Calculations on Ca(OH)2 on GeSe with r2SCAN+rVV10 with HSE06 band edges yield an electron barrier from the lower sheet into the upper of 2.06 eV.